Within AM05, ZrTiGe2 (Amm2) (+2% biaxial strain in the (001) plane) is found to have a density of electronic states g(E) within roughly 0.2 eV on either side of the Fermi level of 0.484 states/eV per atom. Co2NiAgAl4 (Pmmm) (-1% uniaxial strain along [100]) was studied in PBE, where its density of electronic states g(E) within roughly 0.2 eV on either side of the Fermi level equals 0.392 states/eV per atom, its spin polarization around the Fermi energy equals 5.51 % and its maximum local spin moment equals 0.575 μ_B. Within WC, rock-salt hafnium carbide (+1% (110) biaxial strain) is found to have a density of electronic states g(E) within roughly 0.2 eV on either side of the Fermi level of 0.145 states/eV per atom. Y2Al2GeSi (Amm2) (at 4 GPa) was studied in optB88-vdW, where its density of electronic states g(E) within roughly 0.2 eV on either side of the Fermi level equals 0.271 states/eV per atom. Within TPSS, In2CO (P3m1) is found to have a density of electronic states g(E) within roughly 0.2 eV on either side of the Fermi level of 0.191 states/eV per atom and a ⟨vF⟩ of 4.223 10⁵ m/s. Within LDA (VWN), NbMoN2I2 (P-6m2) is found to have a density of electronic states g(E) within roughly 0.2 eV on either side of the Fermi level of 0.703 states/eV per atom. TiAl3N4 (P-43m) was studied in LDA, where its density of electronic states g(E) within roughly 0.2 eV on either side of the Fermi level equals 0.474 states/eV per atom, its arithmetic mean of the Voigt and Reuss shear moduli equals 96.15 GPa, its E_VRH equals 248.7 GPa, its C11 equals 281.3 GPa, its C12 equals 160.4 GPa and its C44 equals 131.3 GPa. Within PBE, CoAg2 (P-3m1) (with the lattice vectors of CoCu2) is found to have a density of electronic states g(E) within roughly 0.2 eV on either side of the Fermi level of 0.731 states/eV per atom, a ⟨vF⟩ of 4.083 10⁵ m/s, a spin polarization around the Fermi energy of -56.06 % and a maximum local spin moment of 1.271 μ_B. BaTi2HfO6 (R32) was studied in vdW-DF-cx, where its density of electronic states g(E) within roughly 0.2 eV on either side of the Fermi level equals 0.377 states/eV per atom, its spin polarization around the Fermi energy equals 53.34 % and its maximum local spin moment equals 0.696 μ_B. Co4Al3Fe (P4/mmm) was studied in LDA, where its density of electronic states g(E) within roughly 0.2 eV on either side of the Fermi level equals 0.426 states/eV per atom, its spin polarization around the Fermi energy equals 42.24 % and its maximum local spin moment equals 2.824 μ_B. NbW2 (Fmmm) was studied in r²SCAN, where its density of electronic states g(E) within roughly 0.2 eV on either side of the Fermi level equals 0.426 states/eV per atom and its ⟨vF⟩ equals 8.105 10⁵ m/s. Within r2SCAN+rVV10, AuIn4 (C2/m) (ε_[010] = +0.8%, uniaxial) is found to have a density of electronic states g(E) within roughly 0.2 eV on either side of the Fermi level of 0.381 states/eV per atom. α-manganese telluride was studied in revPBE (remark: doubtful), where its density of electronic states g(E) within roughly 0.2 eV on either side of the Fermi level equals 0.102 states/eV per atom. AgCuAl (I4mm) (P = 16 GPa) was studied in PBEsol+D3(BJ), where its density of electronic states g(E) within roughly 0.2 eV on either side of the Fermi level equals 0.206 states/eV per atom and its ⟨vF⟩ equals 10.99 10⁵ m/s. Within PW91, D022 niobium trialuminide (I4/mmm) (ε_[001] = +3.6%, uniaxial) is found to have a density of electronic states g(E) within roughly 0.2 eV on either side of the Fermi level of 0.149 states/eV per atom, a strain-induced change in total energy of 15.62 meV/atom and a uniaxial stress (+ tensile, − compressive) of 8.442 GPa. Within PBE, Hf3CoRu2B3 (Amm2) (remark: doubtful: the average over energy may be far from the value at the Fermi level itself, and can even change the other way) is found to have a density of electronic states g(E) within roughly 0.2 eV on either side of the Fermi level of 0.256 states/eV per atom. CuIn (Pm-3m) was studied in RPBE, where its density of electronic states g(E) within roughly 0.2 eV on either side of the Fermi level equals 0.416 states/eV per atom and its ⟨vF⟩ equals 11.11 10⁵ m/s. Within r2SCAN+rVV10, BePtS3 (Cmcm) (at 4 GPa) (remark: doubtful) is found to have a density of electronic states g(E) within roughly 0.2 eV on either side of the Fermi level of 0.059 states/eV per atom. Within LDA (VWN), Hf3Nb3C4 (P3m1) (at 5 GPa) is found to have a density of electronic states g(E) within roughly 0.2 eV on either side of the Fermi level of 0.506 states/eV per atom. Cu3Fe (Fm-3m) was studied in BLYP, where its density of electronic states g(E) within roughly 0.2 eV on either side of the Fermi level equals 0.562 states/eV per atom, its ⟨vF⟩ equals 4.418 10⁵ m/s, its spin polarization around the Fermi energy equals -47.11 % and its maximum local spin moment equals 2.791 μ_B. MoP (molybdenum phosphide) (P-6m2) (-2.4% biaxial strain parallel to (0001), zero out-of-plane strain) was studied in PBE, where its density of electronic states g(E) within roughly 0.2 eV on either side of the Fermi level equals 0.355 states/eV per atom, its ⟨vF⟩ equals 6.687 10⁵ m/s, its strain-induced change in total energy equals 26.27 meV/atom and its mean in-plane stress σ∥ (positive = tensile) equals -12.49 GPa. TiN (P63/mmc) was studied in LDA, where its density of electronic states g(E) within roughly 0.2 eV on either side of the Fermi level equals 0.353 states/eV per atom. AgPd2AuSb2 (P3m1) was studied in PBEsol, where its density of electronic states g(E) within roughly 0.2 eV on either side of the Fermi level equals 0.415 states/eV per atom. Within r²SCAN, a 2D form of NbOS (biaxial in-plane strain ε = +2.4%) is found to have a density of electronic states g(E) within roughly 0.2 eV on either side of the Fermi level of 1.148 states/eV per atom, a strain-induced change in total energy of 20.31 meV/atom and a mean normal membrane stress (tension positive) of 4.672 N/m.